According to RPBE//rev-vdW-DF2, NH2NH on EtCp-precovered Ir(111) (1.2 EtCp/nm²) (1.61 nm² surface supercell) (remark: the same calculation in rev-vdW-DF2 missed its lab check on clean surfaces) has a formation energy relative to NH3(g) and H2(g) of 1.78 eV.
According to r2SCAN molecular dynamics, the recoil ejection of Hf from the surface of initially bare amorphous HfO2 surface with O replaced by 2 Br (2.5 per nm²) (kick along the outward normal to the Hf atom, which has 3 Hf-O and 4 Hf-Br bonds to the surface and lies 1.62 Å below the highest atom, 1.19 nm² cell at 0 K, one trajectory after a recoil of 12.24 eV, the departing fragment being the kicked atoms with any ligands that hung on them, less any that have broken away) (remark: may be off, as the trajectory didn't conserve energy well; a learned potential made the glass) has a peak retarding force on the leaving fragment of 7.94 eV/Å and a Δz of the departing fragment at the maximum restoring force of 0.90 Å.
At the r2SCAN on HSE06 geometries level, the Na_i–Hf_Si center in low quartz (silicon(IV) oxide) (charge 0, spin 1/2, about C1 symmetry, nucleus: O with 2 Si at 1.62 to 1.63 Å, 3.39 Å from the atom with the most spin) (remark: this charge is never the stable one) shows a CQ(¹⁷O) of -5.26 MHz and a spin density integrated over the atom's Voronoi cell of 0.029 electrons.
According to r2SCAN with HSE06 band edges, a Te_S center in zinc-blende cadmium monosulfide (F-43m, No. 216) (chemical potentials referenced to the elemental phases) (remark: not checked against measurements) has a ΔHf (EF = E_VBM + Eg/2) of 0.77 eV and a favoured charge state with the Fermi energy at the middle of the band gap of 0.00 e.
At the harmonic transition-state theory on RPBE//rev-vdW-DF2 level, Si2H6* → SiH3SiH2* + H* over Si-terminated CoSi2(111) in the presence of 3.4 acetylacetonate (acac) per nm² (1.49 nm² cell, acac: acetylacetonate) (remark: the layer has a lower arrangement that the search missed; the surface itself rearranges; the layer rearranges into a higher form than its reference, and a lower one may exist; the reactant is unbound in this method, so this means little) shows a log10 of the forward rate constant in s⁻¹ at 200 °C of -15.1, a log10 of the forward rate constant in s⁻¹ at 300 °C of -10.7 and a log10 of the forward rate constant in s⁻¹ at 400 °C of -7.6.
At the DD-PBE0 on HSE06 geometries level, the Ta_Hf–F_O center in hafnium zirconate (HfZrO4) (Pc, No. 7) (polar orthorhombic phase, Hf and Zr in alternate (001) planes, charge -1, spin 1/2, on the O site with 2 Hf and 2 Zr at a mean 2.19 Å, about C1 symmetry, nucleus: Ta with 6 O at 1.99 to 2.42 Å and 1 Zr at 2.91 Å, part of the defect and with the most spin) (remark: transition-metal guests' couplings missed their lab check; this charge is never the stable one; the orbital term is left out, and may be large; the isotropic part lacks core polarization) shows an axial component b of the ¹⁸¹Ta hyperfine tensor (A∥ = A_iso + 2b) of 46.8 MHz.
According to RPBE//rev-vdW-DF2, N2O(a) → NO(a) + N(a) on Ru(0001) precovered with 1.3 2,4-dimethylpentadienyl/nm² (1.59 nm² cell, dmpd: 2,4-dimethylpentadienyl) has a forward barrier Ea,fwd, referenced to the adsorbed reactant of 0.14 eV, a reverse activation energy relative to the separately adsorbed products of 2.31 eV and an ETS − E(gas-phase reactant) of -0.27 eV.
At the r2SCAN+rVV10 level, a zero-bias junction of w-Al0.67Sc0.33N(0001) with Ti-terminated TiN(111) on both sides (8 cation planes thick, ordered alloy with zigzag chains of the rarer cation, rock-salt TiN strained to fit the film, abrupt single-domain model, with Pt in place of the metal of the electrode's first plane at its top interface, polarized toward the top interface, planes counted from the interface that the polarization points away from) (remark: not checked against measurements; the electrode is strained by up to 5.6%; an electrode reconstructed) shows a layer-resolved density of states at EF for cation layer 1 of 0.10 per eV per cation, a layer-resolved density of states at EF for cation layer 2 of 0.010 per eV per cation, a layer-resolved density of states at EF for cation layer 3 of 0.0012 per eV per cation, a layer-resolved density of states at EF for cation layer 4 of 0.00012 per eV per cation, a layer-resolved density of states at EF for cation layer 5 of 8.2e-05 per eV per cation and a layer-resolved density of states at EF for cation layer 6 of 0.00023 per eV per cation.
At the PBEsol ΔSCF on r2SCAN+rVV10 geometries level, a C atom (in C6H18N3Ti; bonded to 3 H and N; one of 6 alike) of the adsorbed product of the step Ti(NMe2)4 → Ti(NMe2)3* + NMe2* on bare Pd(111) (coverage 0.95 per nm²) (remark: its lab check passed, but had no case like this; the product may have lower forms) shows a binding energy of the C 1s photoemission line (zero at the Fermi level, calibrated using one measured line) of 285.18 eV.
According to r2SCAN, Al on Sc's site next to F on O's site in cubic Sc2O3 (Ia-3) (charge +1, on the Sc site with 6 O at 2.12 Å) (remark: such values missed their lab check, which had only other elements) has a Sc 2p binding-energy shift from the defect-free crystal in the initial-state approximation (average of 2 atoms 2.6 Å from the defect center) of 0.43 eV, a defect-induced change in the 2p binding energy of one scandium atom 3.0 Å from the center of the defect (initial-state model, relative to the perfect crystal) of 0.35 eV and a Sc 2p binding-energy shift from the defect-free crystal in the initial-state approximation (average of 2 atoms 4.0 Å from the defect center) of 0.22 eV.
According to r2SCAN+rVV10, one H2 molecule in a-Zr2Al2O7 (at the transition state in the bottleneck of one simulation cell, centered 1.78 Å from the nearest atom of the unperturbed glass, shortest contact H···O 1.82 Å) (remark: a learned potential made the glass; for the intact gas, which may also react with the glass; the gas only turns or shifts at the saddle) has a total Bader charge of the molecule of -0.07 e, a bond length of the molecule of 0.755 Å, a greatest distance moved by any atom of the glass of 0.62 Å and a strain energy stored in the glass of 0.68 eV.
According to r2SCAN+rVV10 on rescaled rev-vdW-DF2 geometries, a single Ag_Si substitution in the top atomic plane of the Si-terminated (021) surface of C49-TiSi2 (a < c < b axis convention) (remark: the same calculation in rev-vdW-DF2 missed its lab check on pure metals; the real surface would probably be partly covered by its own adatoms) has a substitutional energy of Ag at the Si site (μ_Ag and μ_Si from the pure solids) of 0.58 eV and a solute segregation energy (zero at the corresponding site 5.4 Å deep, negative where this site is more stable) of -1.16 eV.